Relaxed structures from a DFT study of N on C's site at the Si core of the 90° Shockley partial in SiC (F-43m)

They can include metastable forms and reference structures, such as a clean host or a free molecule. Learned potentials proposed many of the starting structures, and made any amorphous part.

The defect in the dipole's cell (C287NSi288, charge +1), relaxed in r2SCAN:
576
Lattice="15.0888 -15.1411 0.0158 16.9147 15.1411 -0.0209 0 0 12.3218" pbc="T T T"
Si 17.456 -12.282 0.016
C 12.054 -10.413 0.01
Si 13.836 -9.776 0.009
C 8.442 -7.878 0.017
C 13.824 -7.882 0.006
Si 15.608 -7.253 0.005
C 15.646 -5.364 0.005
C 20.928 -5.382 0.005
Si 22.701 -4.787 0.022
Si 6.598 -4.7 0.011
Si 17.434 -4.734 0.003
C 22.754 -2.901 0.023
C 27.847 -2.917 0.007
C 6.518 -2.791 0.005
C 17.539 -2.845 0
Si 2.874 -2.2 0.02
Si 14.036 -2.197 0.002
C 2.644 -0.309 0.025
C 14.292 -0.314 0.003
Si 0.812 0.326 0.001
Si 6.059 0.367 0.032
C 16.277 2.212 -0.003
C 27.269 2.159 0.005
Si 18.08 2.843 -0.006
Si 29.043 2.831 -0.006
Si 12.823 2.898 -0.001
C 18.153 4.734 0
C 23.549 4.684 0.029
C 12.865 4.763 0.005
Si 25.351 5.331 0.005
Si 14.629 5.377 0.002
Si 19.949 5.354 0.005
C 9.339 7.239 -0.004
C 14.636 7.255 0.005
C 19.966 7.255 0.002
Si 11.104 7.851 0.019
Si 16.4 7.888 0
Si 21.755 7.885 0.007
C 11.082 9.713 0.047
C 16.365 9.776 -0.004
C 21.73 9.793 -0.003
Si 12.827 10.355 0.005
Si 18.127 10.409 -0.005
C 18.035 12.301 -0.015
Si 14.471 12.908 -0.017
Si 10.911 0.497 0.132
Si 23.544 2.756 0.065
Si 24.524 -2.324 0.17
C 25.058 -0.499 0.606
Si 8.806 0.502 1.166
C 26.593 -0.493 1.316
C 9.406 -2.73 1.448
C 13.054 -12.934 1.546
C 14.739 -10.406 1.548
C 20.032 -10.373 1.527
Si 16.505 -9.77 1.547
C 11.13 -7.884 1.547
C 16.492 -7.885 1.544
C 21.776 -7.885 1.537
Si 12.93 -7.253 1.548
Si 18.262 -7.251 1.543
Si 23.547 -7.294 1.55
C 12.966 -5.351 1.547
C 18.293 -5.37 1.543
C 7.548 -5.291 1.547
Si 20.068 -4.753 1.545
Si 9.368 -4.661 1.508
Si 14.773 -4.729 1.546
C 20.151 -2.87 1.539
C 14.879 -2.837 1.547
Si 16.698 -2.204 1.539
Si 11.341 -2.15 1.526
C 22.173 -0.382 1.489
C 16.936 -0.318 1.526
Si 18.762 0.311 1.498
Si 30.176 0.313 1.51
C 3.258 2.227 1.534
C 13.645 2.22 1.54
C 18.96 2.2 1.528
C 8.444 2.315 1.463
Si 15.425 2.85 1.54
Si 20.795 2.804 1.533
Si 4.978 2.902 1.518
Si 10.2 2.947 1.524
C 15.494 4.737 1.542
C 20.846 4.711 1.543
C 26.244 4.668 1.539
C 10.217 4.793 1.537
Si 6.697 5.402 1.507
Si 11.989 5.381 1.544
Si 17.274 5.367 1.541
C 17.29 7.259 1.541
C 22.667 7.255 1.549
Si 13.747 7.873 1.547
Si 19.07 7.889 1.541
C 13.714 9.75 1.548
C 19.04 9.787 1.537
Si 15.462 10.395 1.537
Si 20.818 10.426 1.539
C 15.373 12.281 1.524
Si 17.109 12.93 1.525
C 16.898 14.822 1.515
Si 14.813 -12.293 1.551
Si 11.131 -9.803 1.552
Si 7.544 -7.231 1.559
C 23.543 -5.447 1.558
Si 25.292 -4.838 1.625
C 3.823 -2.815 1.559
Si 21.926 -2.272 1.553
Si 26.966 -2.329 1.555
Si 5.604 -2.151 1.577
C 5.327 -0.262 1.599
C 11.75 -0.297 1.586
Si 3.477 0.348 1.572
Si 13.499 0.33 1.557
Si 26.269 2.728 1.552
Si 22.654 5.328 1.568
C 11.988 7.243 1.556
C 25.265 -2.995 1.715
C 24.385 2.109 1.656
Si 23.921 0.232 1.869
C 9.088 -0.277 2.891
Si 8.601 -2.104 3.023
C 29.283 -0.335 3.01
Si 21.341 0.268 3.018
Si 27.403 0.266 2.963
Si 7.577 2.949 3.014
C 7.579 4.8 3.041
C 15.715 -12.926 3.089
Si 17.461 -12.283 3.095
C 12.051 -10.421 3.089
C 17.396 -10.403 3.086
Si 13.833 -9.781 3.087
Si 19.15 -9.761 3.08
C 8.441 -7.88 3.096
C 13.824 -7.886 3.086
C 19.133 -7.891 3.081
Si 15.608 -7.256 3.085
Si 20.896 -7.274 3.079
Si 10.236 -7.23 3.084
C 15.646 -5.366 3.084
C 20.905 -5.418 3.084
C 10.256 -5.3 3.071
Si 22.671 -4.846 3.091
Si 12.082 -4.703 3.086
Si 17.433 -4.735 3.082
Si 6.65 -4.639 3.096
C 22.677 -3.02 3.089
C 27.85 -2.903 3.102
C 12.163 -2.804 3.095
C 17.536 -2.848 3.08
C 6.644 -2.668 3.093
Si 2.863 -2.201 3.093
Si 14.026 -2.191 3.09
Si 19.327 -2.224 3.077
C 2.624 -0.309 3.088
C 14.293 -0.308 3.11
C 19.547 -0.335 3.056
Si 0.822 0.325 3.072
Si 10.864 0.348 3.091
Si 16.104 0.324 3.084
C 11.012 2.237 3.059
C 16.284 2.211 3.077
C 21.659 2.157 3.096
C 27.244 2.165 3.065
C 5.821 2.348 3.065
Si 18.086 2.84 3.073
Si 29.032 2.82 3.061
Si 12.789 2.855 3.075
C 12.845 4.735 3.083
C 18.158 4.735 3.078
C 23.546 4.683 3.129
Si 25.351 5.329 3.087
Si 9.343 5.4 3.073
Si 14.618 5.363 3.082
Si 19.956 5.357 3.082
C 14.628 7.244 3.085
C 9.338 7.251 3.082
C 19.976 7.264 3.08
Si 11.108 7.847 3.102
Si 16.395 7.881 3.081
Si 21.77 7.902 3.086
C 11.092 9.699 3.129
C 16.359 9.77 3.077
C 21.762 9.829 3.077
Si 12.827 10.358 3.094
Si 18.122 10.404 3.075
C 18.025 12.295 3.065
Si 14.466 12.917 3.056
Si 6.015 0.501 3.216
Si 23.533 2.757 3.185
Si 24.358 -2.348 3.267
C 23.846 -0.513 3.732
Si 8.106 0.51 4.251
C 22.306 -0.502 4.404
C 26.737 -0.38 4.548
C 8.436 2.319 4.548
C 13.038 -12.938 4.623
Si 14.806 -12.299 4.628
C 14.735 -10.409 4.628
C 20.03 -10.366 4.629
Si 11.149 -9.78 4.63
Si 16.503 -9.772 4.627
C 11.14 -7.871 4.623
C 16.489 -7.888 4.625
C 21.778 -7.881 4.62
Si 18.26 -7.255 4.622
Si 23.548 -7.283 4.637
Si 7.543 -7.232 4.638
Si 12.935 -7.247 4.625
C 12.971 -5.351 4.622
C 18.288 -5.377 4.623
C 23.545 -5.429 4.644
C 7.548 -5.298 4.634
Si 20.062 -4.767 4.622
Si 9.364 -4.663 4.624
Si 14.776 -4.73 4.623
C 20.137 -2.894 4.62
C 3.806 -2.833 4.625
C 14.885 -2.841 4.623
C 9.4 -2.733 4.62
Si 21.908 -2.329 4.611
Si 26.961 -2.272 4.632
Si 16.7 -2.205 4.62
Si 5.572 -2.147 4.631
C 16.938 -0.319 4.62
Si 3.417 0.336 4.647
Si 13.437 0.341 4.646
Si 18.742 0.314 4.602
Si 30.153 0.31 4.571
C 3.253 2.228 4.622
C 13.634 2.221 4.62
C 18.948 2.205 4.617
Si 15.423 2.847 4.617
Si 20.775 2.819 4.621
Si 26.339 2.808 4.638
Si 4.976 2.91 4.619
Si 10.194 2.902 4.597
C 15.492 4.734 4.621
C 20.839 4.72 4.627
C 26.279 4.714 4.622
C 10.214 4.766 4.608
Si 22.647 5.34 4.649
Si 6.699 5.402 4.592
Si 11.984 5.371 4.625
Si 17.274 5.364 4.619
C 11.986 7.235 4.638
C 17.289 7.255 4.62
C 22.664 7.26 4.631
Si 13.747 7.867 4.627
Si 19.068 7.884 4.62
C 13.716 9.741 4.627
C 19.036 9.779 4.614
Si 15.461 10.395 4.616
Si 20.813 10.418 4.615
C 15.37 12.286 4.603
Si 17.108 12.931 4.603
C 16.891 14.824 4.585
Si 25.302 -4.826 4.683
C 25.28 -2.974 4.74
Si 11.296 -2.153 4.651
C 5.161 -0.283 4.684
C 11.572 -0.269 4.693
C 24.558 2.143 4.741
Si 24.99 0.259 4.954
C 7.822 -0.284 5.962
Si 21.514 0.259 6.048
Si 8.321 -2.138 6.094
C 19.634 -0.338 6.102
C 29.365 -0.339 6.128
Si 27.568 0.264 6.082
C 21.69 2.158 6.138
C 5.873 2.254 6.145
Si 7.587 2.937 6.1
C 7.578 4.789 6.127
Si 9.345 5.388 6.146
C 18.031 12.298 6.146
Si 14.471 12.908 6.144
C 15.708 -12.926 6.17
Si 17.454 -12.282 6.169
C 12.054 -10.413 6.171
C 17.395 -10.398 6.168
Si 13.836 -9.777 6.17
Si 19.148 -9.743 6.161
C 8.442 -7.877 6.179
C 13.824 -7.882 6.167
C 19.138 -7.872 6.163
Si 15.609 -7.254 6.166
Si 20.907 -7.254 6.161
Si 10.241 -7.239 6.165
C 15.646 -5.364 6.166
C 20.929 -5.382 6.166
C 10.271 -5.325 6.152
Si 22.701 -4.786 6.183
Si 6.599 -4.695 6.173
Si 12.091 -4.715 6.162
Si 17.434 -4.734 6.163
C 22.754 -2.901 6.184
C 27.847 -2.916 6.169
C 6.523 -2.802 6.17
C 12.194 -2.823 6.161
C 17.539 -2.846 6.161
Si 2.871 -2.198 6.17
Si 14.035 -2.197 6.163
Si 19.338 -2.221 6.152
C 2.617 -0.309 6.195
C 14.291 -0.314 6.164
Si 0.81 0.323 6.165
Si 16.093 0.323 6.152
Si 6.053 0.363 6.181
C 16.277 2.211 6.158
C 27.269 2.159 6.167
C 11.069 2.345 6.152
Si 18.08 2.842 6.155
Si 23.544 2.756 6.226
Si 29.043 2.831 6.155
Si 12.824 2.899 6.16
C 18.153 4.734 6.161
C 23.549 4.684 6.19
C 12.866 4.764 6.166
Si 25.351 5.332 6.166
Si 14.629 5.378 6.163
Si 19.949 5.354 6.166
C 9.34 7.241 6.157
C 14.636 7.255 6.166
C 19.966 7.254 6.163
Si 11.105 7.852 6.18
Si 16.4 7.887 6.16
Si 21.755 7.886 6.168
C 11.082 9.714 6.208
C 16.363 9.775 6.157
C 21.731 9.79 6.158
Si 12.828 10.355 6.166
Si 18.126 10.407 6.153
Si 24.524 -2.324 6.331
Si 10.915 0.501 6.297
C 25.059 -0.499 6.767
Si 8.814 0.509 7.322
C 26.593 -0.493 7.478
C 9.407 -2.729 7.611
C 22.173 -0.382 7.65
C 8.446 2.32 7.625
C 13.054 -12.934 7.708
Si 14.813 -12.293 7.71
C 14.739 -10.406 7.71
C 20.032 -10.371 7.692
Si 11.131 -9.802 7.713
Si 16.505 -9.77 7.707
C 11.13 -7.884 7.708
C 16.492 -7.885 7.706
C 21.776 -7.884 7.698
Si 12.93 -7.253 7.708
Si 18.262 -7.25 7.704
Si 23.547 -7.293 7.71
Si 7.544 -7.23 7.722
C 12.967 -5.351 7.708
C 18.293 -5.37 7.704
C 23.543 -5.446 7.719
C 7.548 -5.289 7.712
Si 20.068 -4.753 7.706
Si 9.369 -4.659 7.67
Si 14.773 -4.729 7.707
C 20.151 -2.87 7.7
C 3.824 -2.813 7.715
C 14.879 -2.837 7.708
Si 21.926 -2.272 7.714
Si 26.966 -2.329 7.716
Si 11.342 -2.151 7.687
Si 16.698 -2.204 7.7
Si 5.605 -2.148 7.725
C 16.936 -0.318 7.687
Si 13.5 0.329 7.72
Si 18.762 0.311 7.659
Si 30.175 0.313 7.674
Si 3.478 0.35 7.719
C 3.259 2.229 7.693
C 13.646 2.22 7.701
C 18.96 2.2 7.689
Si 26.269 2.728 7.713
Si 20.795 2.804 7.694
Si 4.979 2.905 7.672
Si 10.201 2.949 7.684
Si 15.425 2.85 7.701
C 15.494 4.737 7.703
C 20.846 4.711 7.704
C 26.244 4.669 7.7
C 10.219 4.795 7.698
Si 22.654 5.328 7.729
Si 6.697 5.403 7.666
Si 11.99 5.382 7.705
Si 17.274 5.368 7.701
C 11.989 7.243 7.717
C 17.29 7.26 7.702
C 22.667 7.255 7.711
Si 13.748 7.873 7.708
Si 19.07 7.89 7.701
C 13.715 9.75 7.71
C 19.041 9.788 7.697
Si 15.463 10.395 7.697
Si 20.819 10.427 7.694
C 15.373 12.282 7.686
Si 17.109 12.93 7.684
C 16.897 14.822 7.684
Si 25.292 -4.838 7.786
C 5.334 -0.26 7.794
C 11.752 -0.299 7.75
C 24.385 2.109 7.817
C 25.265 -2.995 7.876
Si 23.921 0.232 8.03
C 9.08 -0.269 9.056
Si 27.402 0.266 9.124
Si 17.462 -12.283 9.248
C 12.051 -10.421 9.25
C 17.397 -10.404 9.249
Si 13.833 -9.781 9.248
Si 19.149 -9.758 9.239
C 13.824 -7.886 9.247
C 19.133 -7.889 9.243
Si 15.608 -7.255 9.246
Si 20.896 -7.273 9.24
Si 10.237 -7.23 9.245
C 15.647 -5.366 9.245
C 20.905 -5.417 9.245
C 10.257 -5.3 9.232
Si 12.083 -4.704 9.247
Si 17.433 -4.735 9.243
C 17.536 -2.848 9.241
Si 2.867 -2.2 9.243
Si 19.327 -2.223 9.238
Si 8.609 -2.098 9.183
C 19.547 -0.335 9.217
C 29.282 -0.336 9.173
Si 0.824 0.328 9.236
Si 16.105 0.324 9.246
Si 21.341 0.268 9.179
C 11.013 2.238 9.219
C 16.284 2.212 9.238
C 27.244 2.165 9.226
C 5.817 2.336 9.232
Si 18.087 2.841 9.234
Si 29.032 2.821 9.221
Si 7.582 2.95 9.172
Si 12.791 2.856 9.236
C 12.845 4.735 9.244
C 18.159 4.736 9.239
C 7.576 4.798 9.203
Si 25.352 5.328 9.248
Si 9.343 5.399 9.233
Si 14.619 5.364 9.242
Si 19.956 5.358 9.243
C 14.629 7.245 9.246
C 9.337 7.25 9.243
C 19.977 7.267 9.241
Si 16.396 7.883 9.241
Si 21.771 7.903 9.247
C 16.362 9.772 9.238
C 21.762 9.834 9.238
Si 18.124 10.407 9.234
C 18.03 12.299 9.226
Si 14.466 12.917 9.217
C 15.718 -12.925 9.251
C 8.442 -7.881 9.258
Si 22.671 -4.846 9.252
Si 6.65 -4.643 9.259
C 22.677 -3.02 9.25
C 27.85 -2.903 9.263
C 12.165 -2.805 9.256
C 6.639 -2.643 9.261
Si 14.027 -2.191 9.251
C 2.65 -0.306 9.257
C 14.295 -0.308 9.271
Si 10.864 0.351 9.251
C 21.659 2.157 9.257
Si 23.533 2.757 9.347
C 23.546 4.683 9.29
Si 11.107 7.847 9.262
C 11.091 9.699 9.29
Si 12.827 10.358 9.255
Si 24.358 -2.348 9.428
Si 6.025 0.502 9.369
C 23.845 -0.513 9.893
Si 8.109 0.509 10.42
C 22.306 -0.502 10.565
C 26.736 -0.38 10.709
Si 30.152 0.311 10.732
C 8.434 2.314 10.708
C 16.896 14.825 10.746
C 13.04 -12.937 10.783
Si 14.807 -12.297 10.789
C 14.735 -10.409 10.789
C 20.03 -10.364 10.79
Si 11.149 -9.78 10.791
Si 16.502 -9.772 10.788
C 11.14 -7.871 10.784
C 16.489 -7.888 10.786
C 21.778 -7.882 10.781
Si 18.259 -7.254 10.783
Si 23.548 -7.283 10.798
Si 7.544 -7.234 10.799
Si 12.936 -7.248 10.786
C 12.972 -5.351 10.783
C 18.288 -5.377 10.784
C 23.545 -5.43 10.805
C 7.548 -5.296 10.795
Si 20.062 -4.767 10.783
Si 25.301 -4.827 10.844
Si 9.367 -4.664 10.784
Si 14.777 -4.73 10.784
C 20.137 -2.893 10.781
C 3.82 -2.805 10.786
C 14.886 -2.841 10.784
C 9.402 -2.731 10.78
Si 21.908 -2.329 10.772
Si 26.96 -2.272 10.793
Si 5.583 -2.176 10.791
Si 11.301 -2.153 10.811
Si 16.7 -2.204 10.781
N 5.16 -0.267 10.849
C 16.939 -0.319 10.781
Si 3.406 0.347 10.809
Si 13.439 0.341 10.807
Si 18.743 0.315 10.763
C 3.263 2.222 10.782
C 13.634 2.222 10.781
C 18.949 2.205 10.778
Si 15.423 2.848 10.778
Si 20.775 2.819 10.782
Si 26.339 2.808 10.798
Si 4.979 2.92 10.778
Si 10.195 2.901 10.757
C 15.493 4.736 10.782
C 20.839 4.721 10.788
C 26.279 4.713 10.783
C 10.212 4.764 10.769
Si 22.647 5.34 10.81
Si 6.699 5.403 10.754
Si 11.983 5.37 10.786
Si 17.275 5.366 10.78
C 11.986 7.235 10.799
C 17.291 7.259 10.781
C 22.664 7.261 10.792
Si 13.747 7.867 10.788
Si 19.071 7.888 10.781
C 13.717 9.742 10.788
C 19.042 9.79 10.775
Si 15.462 10.396 10.777
Si 20.82 10.422 10.776
C 15.372 12.287 10.763
Si 17.11 12.932 10.763
C 25.279 -2.975 10.901
C 11.572 -0.269 10.852
C 24.558 2.142 10.902
Si 24.989 0.259 11.115
C 7.801 -0.291 12.114
Si 21.514 0.259 12.209
Si 27.568 0.264 12.242
C 15.712 -12.926 12.33
C 17.396 -10.399 12.327
Si 19.147 -9.741 12.324
C 19.138 -7.871 12.323
Si 20.907 -7.254 12.322
Si 10.242 -7.24 12.326
C 10.271 -5.326 12.312
Si 12.092 -4.715 12.323
C 12.195 -2.823 12.322
Si 19.338 -2.221 12.314
Si 8.327 -2.143 12.255
C 19.634 -0.338 12.263
C 29.364 -0.339 12.287
Si 16.094 0.323 12.313
C 5.867 2.237 12.293
C 21.69 2.158 12.299
C 11.066 2.342 12.313
Si 7.589 2.932 12.26
C 7.575 4.784 12.287
Si 9.344 5.386 12.308
